DFT results

Task: estimate the r²SCAN+rVV10 result for monoclinic Te₂Se₂O₃ (P2₁).
Answer: E_f -0.69 eV atom⁻¹

Task: estimate the GGA-PBEsol result for monoclinic Ni₉Cu₃Ge₁₀Si₂ (Pm).
Answer: average volume per atom 13.3 Å³/atom

Task: estimate the r²SCAN+U result for trigonal nickel tungstate (P312).
Answer: E_f -1.88 eV atom⁻¹
When NiWO4 (monoclinic, P2/c) is measured, the formation enthalpy is -1128.8 kJ/mol (298 K).

Q: What does r2SCAN meta-GGA give for MnFeHfN3 (Cm)?
A: The E_f is -0.93 eV atom⁻¹.

Q: What does r2SCAN meta-GGA give for trigonal CuGa₂VN₄ (P-3m1)?
A: The calculated density is 5.78 g/cc, the decomposition energy (negative if stable) is 261 meV atom⁻¹, the cohesive energy is 4.58 eV atom⁻¹ and the Fermi-level density of states is 0.34 per eV per atom.

Q: What does r2SCAN meta-GGA give for triclinic NbGe₆ (P-1)?
A: The calculated density is 6.26 g/cc, the decomposition energy (negative if stable) is 112 meV atom⁻¹, the cohesive energy is 4.27 eV atom⁻¹ and the Fermi-level density of states is 0.22 per eV per atom.

Q: What does r2SCAN meta-GGA give for trigonal NbCr₂C₂ (P-3m1)?
A: The magnetic moment is 0.00 μB/atom.

Task: estimate the GGA-PBEsol result for κ-carbide Fe₃AlC (remark: the magnetic order is undecided).
Answer: maximum local moment m_max 0.90 μ_B, saturation magnetic polarisation Js 0.30 T, magnitude of the spin polarization at the Fermi level 58 % and energy by which FM order is favored over the best competing order -1 meV per magnetic atom